Ti3Nb2Ru6Al [Pmm2] / GGA-PBEsol (remark: doubtful: the average over energy may be far from the value at the Fermi level itself, and can even change the other way) / DOS near EF (about ±0.4 eV): 0.501 states/eV per atom
La-Mn-Ir compound La₂MnIr₃ [R3̄m], Ru_{Ir}, 1 in 12 / r²SCAN / DOS near EF (about ±0.4 eV): 0.659 states/eV per atom / spin polarization ratio near the Fermi energy: -6.95 % / total magnetization of the cell: 14.12 μB / highest spin magnetic moment among all atomic sites: 3.714 μB
hafnium tin platinum selenide HfSnPt₂Se₈ [P1̄], Sb_{Sn}, 1 in 4 / r2SCAN+rVV10 / DOS near EF (about ±0.4 eV): 0.178 states/eV per atom
Zr3Ir [C2], Cu substituting for Ir, 1 in 8 / HSE / DOS near EF (about ±0.4 eV): 0.841 states/eV per atom